First-principles data

## FeAl3Si2 [Pbcn]
r2SCAN results
heat of formation: -0.15 eV/atom

## CeLi2Pb3Se6 [#12]
r²SCAN+rVV10 results
heat of formation: -1.14 eV/atom

## Cr2CsO8Pr [#164]
r2SCAN results
heat of formation: -2.37 eV/atom

## Na3O6Rh2Sc [#12]
r2SCAN results
heat of formation: -1.93 eV/atom